Calculated properties

## hydroxylated monoclinic HfO2(-111), with 2.3 terminal OH, 2.3 bridging OH and 2.3 H2O per nm², Hf atom (bonded to 4 N, and to O of the surface) of intact adsorbed Hf(NMe2)4, coverage 0.76 per nm²
HSE06 ΔSCF on r2SCAN+rVV10 geometries results
remark: not checked against measurements; at best metastable, as a reacted form is lower; a bond of the surface opens; less sure for a transition metal in a compound
Hf 4f7/2 binding energy shift relative to Hf bonded to 4 N in gas-phase Hf(NMe2)4: 0.04 eV